Simulation summary

Task: estimate the r²SCAN result for a (10-10)-oriented surface of rhombohedral LaNaTe2 [R-3m] (slab thickness = 6.6 Å).
Answer: computed smallest direct gap 1.610 eV

Task: estimate the HSE06@PBE result for a (11-20)-oriented surface of trigonal AlBN2 [P3m1] (slab thickness = 5.7 Å).
Answer: electron affinity 2.41 eV